Simulation summary

At the HSE06 level, a vacancy–magnesium defect pair (Vac$_\text{N}$–Mg$_\text{B}$) in c-BN (charge -1, spin 1/2, about Cs symmetry, nucleus: B with 3 N at 1.52 to 1.61 Å, 2.75 Å from the atom with the most spin, mean of 2 alike) (remark: in a test radical the isotropic part was over 25% off the all-electron value) shows a ¹¹B isotropic HFCC of 47.3 MHz and an axial part b of the boron-11 hyperfine tensor (where A∥ = a + 2b) of 5.84 MHz.